compound & space group & system & functional & remark & Hf 4f XPS binding energy shift from the pristine host (initial-state approximation, one atom 3.1 Å away from the defect center) [eV] & Hf 4f XPS binding energy shift from the pristine host (initial-state approximation, one atom 4.2 Å away from the defect center) [eV] \\
\hline
monoclinic HfO₂ & P2₁/c & Ti substitutional on Hf next to an Y substitutional on Hf (Ti_Hf–Y_Hf), charge -1 & DFT (r2SCAN) & such values missed their lab check, which had only other elements & -0.17 & -0.29 \\